First-principles data

r2SCAN meta-GGA predicts that CuHg<sub>2</sub>BS<sub>4</sub> (#82) has a m<sub>h</sub> (∥ ab) of 1.0 mₑ and a hole effective mass along the c axis of 0.75 mₑ.
r2SCAN meta-GGA predicts that Tm<sub>2</sub>S<sub>3</sub> (#11) has a [10−1] hole mass of 0.34 mₑ, a b-axis hole mass m<sub>h</sub>,b of 2.0 mₑ and a hole effective mass along a direction 2° from [101] of 2.3 mₑ.
r2SCAN meta-GGA predicts that F-type Sm<sub>2</sub>Si<sub>2</sub>O<sub>7</sub> has a hole effective mass m<sub>h</sub>* at 23° from [100] of 9.8 mₑ, a hole mass 20° off the (010) normal of 15 mₑ and a hole effective mass along a direction 13° from [10−1] of 20 mₑ.
r²SCAN+U+rVV10 predicts that ZnInVCl6 (C2) has an effective hole mass along a direction tilted 6° from the normal to the a–b plane of 0.50 mₑ, a hole effective mass m<sub>h</sub>* at 6° from [100] of 1.0 mₑ and a b-axis hole mass m<sub>h</sub>,b of 2.2 mₑ.
r²SCAN+rVV10 predicts that C<sub>16</sub>H<sub>16</sub>N<sub>2</sub>O<sub>2</sub> (#2) has an effective hole mass along a direction 11 degrees from the crystallographic b axis of 2.6 mₑ, a hole effective mass at 7° from the c axis of 3.5 mₑ and a hole effective mass at 8° from the a* axis of 10 mₑ.
r²SCAN+U predicts that Li<sub>4</sub>PbNiO<sub>6</sub> (#5) has a hole effective mass at 3° from the c axis of 1.9 mₑ, a b-axis hole mass m<sub>h</sub>,b of 2.3 mₑ and a hole effective mass at 3° from the a* axis of 3.9 mₑ.
r²SCAN+rVV10 predicts that TlIn<sub>2</sub>GaCl<sub>6</sub> (#146) has a m<sub>h</sub> (∥ ab) of 2.5 mₑ and a hole effective mass along the c axis of 2.3 mₑ.
r2SCAN meta-GGA gives Sr3MoN4 (Pmn21) a b-axis hole mass m<sub>h</sub>,b of 1.9 mₑ, an effective mass of holes in the a direction of 3.1 mₑ and a hole effective mass along the c axis of 4.2 mₑ.
r²SCAN+rVV10 predicts that CsRb<sub>2</sub>YCl<sub>6</sub> (#14) has an effective hole mass along a direction tilted 7° from the normal to the a–b plane of 4.6 mₑ, a b-axis hole mass m<sub>h</sub>,b of 20 mₑ and a hole effective mass m<sub>h</sub>* at 7° from [100] of 21 mₑ.
r2SCAN meta-GGA gives Zr<sub>6</sub>CCl<sub>14</sub> (#64) an effective mass of holes in the a direction of 1.7 mₑ, a hole effective mass along the c axis of 2.2 mₑ and a b-axis hole mass m<sub>h</sub>,b of 14 mₑ.
r2SCAN meta-GGA predicts that CsTl<sub>2</sub>Cu<sub>2</sub>F<sub>7</sub> (#71) has a b-axis hole mass m<sub>h</sub>,b of 0.92 mₑ and an effective mass of holes in the a direction of 2.6 mₑ.
r²SCAN+rVV10 gives C<sub>2</sub>H<sub>8</sub>BiGeNS<sub>4</sub> (#4) a b-axis hole mass m<sub>h</sub>,b of 1.2 mₑ and an effective mass of holes in the a direction of 2.3 mₑ.
r²SCAN+U predicts that Ba3ZrV2O9 (C2) has a hole effective mass along a direction 5° from [10−1] of 2.9 mₑ, a b-axis hole mass m<sub>h</sub>,b of 11 mₑ and a hole effective mass along a direction 15° from [101] of 14 mₑ.
r²SCAN+rVV10 predicts that Hg<sub>3</sub>ZrS<sub>2</sub>Cl<sub>6</sub> (#164) has a m<sub>h</sub> (∥ ab) of 1.8 mₑ and a hole effective mass along the c axis of 1.6 mₑ.
r²SCAN+rVV10 gives Rb<sub>2</sub>SrPb<sub>2</sub>S<sub>4</sub> (#12) an effective hole mass along a direction tilted 27° from the normal to the a–b plane of 0.82 mₑ, a b-axis hole mass m<sub>h</sub>,b of 0.92 mₑ and a hole effective mass along a direction 8° from [10−1] of 6.7 mₑ.
r2SCAN meta-GGA predicts that Li<sub>2</sub>AlRhO<sub>4</sub> (#12) has a b-axis hole mass m<sub>h</sub>,b of 2.1 mₑ and a hole effective mass along the c axis of 38 mₑ.
r2SCAN meta-GGA gives Ba<sub>3</sub>Bi<sub>2</sub>TeO<sub>9</sub> (#165) a m<sub>h</sub> (∥ ab) of 1.4 mₑ and a hole effective mass along the c axis of 1.1 mₑ.
r²SCAN+rVV10 gives RbTlGeOSe<sub>2</sub> (#12) a b-axis hole mass m<sub>h</sub>,b of 0.24 mₑ, a hole effective mass along a direction 5° from [10−1] of 7.3 mₑ and a hole effective mass along a direction 15° from [101] of 12 mₑ.
r²SCAN+rVV10 gives InTeBr (#14) a hole effective mass m<sub>h</sub>* at 14° from [100] of 0.36 mₑ, an effective hole mass along a direction tilted 14° from the normal to the a–b plane of 1.9 mₑ and a b-axis hole mass m<sub>h</sub>,b of 2.1 mₑ.
r2SCAN meta-GGA predicts that CeOsP<sub>2</sub> (#166) has a m<sub>h</sub> (∥ ab) of 0.79 mₑ and a hole effective mass along the c axis of 0.81 mₑ.
r²SCAN+rVV10 gives Rb<sub>2</sub>TmYSe<sub>4</sub> (#10) a b-axis hole mass m<sub>h</sub>,b of 0.51 mₑ, an effective mass of holes in the a direction of 0.51 mₑ and a hole effective mass perpendicular to the ab plane of 3.5 mₑ.
r²SCAN+rVV10 gives ZrNBr (Pmmn) an effective mass of holes in the a direction of 0.41 mₑ, a b-axis hole mass m<sub>h</sub>,b of 0.94 mₑ and a hole effective mass along the c axis of 11 mₑ.
r²SCAN+rVV10 gives Re2SeS3 (P-1) a hole effective mass along a direction 16° from [11−1] of 0.95 mₑ, a hole effective mass along a direction 18° from [111] of 1.2 mₑ and a hole effective mass m<sub>h</sub>* at 15° from [100] of 2.2 mₑ.
r²SCAN+rVV10 gives CsHgAuSe<sub>2</sub> (#67) a b-axis hole mass m<sub>h</sub>,b of 0.43 mₑ, a hole effective mass along the c axis of 0.86 mₑ and an effective mass of holes in the a direction of 0.94 mₑ.
r2SCAN meta-GGA predicts that Cs3GdF6 (I4/m) has a m<sub>h</sub> (∥ ab) of 10 mₑ and a hole effective mass along the c axis of 7.3 mₑ.
r²SCAN+rVV10 predicts that SrScInCl6 (P-31c) has a m<sub>h</sub> (∥ ab) of 0.94 mₑ and a hole effective mass along the c axis of 0.95 mₑ.
r²SCAN+rVV10 gives Ag<sub>3</sub>Cd<sub>2</sub>Cl<sub>8</sub> (#12) a hole effective mass along a direction 5° from [101] of 1.9 mₑ, a b-axis hole mass m<sub>h</sub>,b of 2.8 mₑ and a hole effective mass at 29° from the c axis of 22 mₑ.
r²SCAN+rVV10 predicts that P<sub>4</sub>O<sub>7</sub>S (#2) has a hole effective mass m<sub>h</sub>* at 8° from [100] of 1.5 mₑ, a hole effective mass along a direction 20° from [011] of 3.0 mₑ and an effective hole mass along a direction 22 degrees from the crystallographic b axis of 13 mₑ.
r²SCAN+rVV10 predicts that LiTl<sub>3</sub>Pu<sub>2</sub>S<sub>6</sub> (#12) has a hole effective mass along a direction 5° from [10−1] of 0.69 mₑ, a hole effective mass along a direction 13° from [101] of 3.3 mₑ and a b-axis hole mass m<sub>h</sub>,b of 50 mₑ.
r²SCAN+rVV10 predicts that MgSO<sub>4</sub>·5H<sub>2</sub>O (#2) has a hole effective mass m<sub>h</sub>* at 9° from [100] of 4.7 mₑ and a hole effective mass along a direction 7° from [01−1] of 11 mₑ.
r²SCAN+rVV10 gives In<sub>2</sub>ZrS<sub>3</sub> (#11) a hole effective mass at 3° from the c axis of 0.17 mₑ, a b-axis hole mass m<sub>h</sub>,b of 1.1 mₑ and a hole effective mass at 3° from the a* axis of 1.2 mₑ.
r2SCAN meta-GGA predicts that NaGaH<sub>3</sub>BP<sub>2</sub>O<sub>10</sub> (#15) has an effective hole mass along a direction tilted 2° from the normal to the a–b plane of 6.8 mₑ, a b-axis hole mass m<sub>h</sub>,b of 10 mₑ and a hole effective mass m<sub>h</sub>* at 2° from [100] of 16 mₑ.